## amorphous indium gallium zinc oxide with an atomic ratio of In:Ga:Zn = 3:2:1, In atom (bonded to 6 O; 3.96 Å from the defect) at an O vacancy holding one H (charge +1; as H on metal; the missing O was bonded to 2 In, 1 Ga and 1 Zn; nearest metals Ga at 1.9 Å, Zn at 2.1 Å, In at 2.3 Å, In at 2.7 Å and In at 3.2 Å)
LAK on r2SCAN geometries results
remark: such values missed their lab check, which had only other elements; a learned potential made the glass
quadrupole coupling C_Q of ¹¹⁵In: -158 MHz

## amorphous indium gallium zinc oxide with an atomic ratio of In:Ga:Zn = 2:1:3, In atom (bonded to 6 O; 2.66 Å from the defect) at interstitial H (charge +1; as a hydroxyl; nearest metals Zn at 2.4 Å, Zn at 2.4 Å, In at 2.5 Å, In at 2.6 Å and In at 2.7 Å)
HSE06 on r2SCAN geometries results
remark: such values missed their lab check, which had only other elements; a learned potential made the glass
quadrupole coupling C_Q of ¹¹⁵In: -158 MHz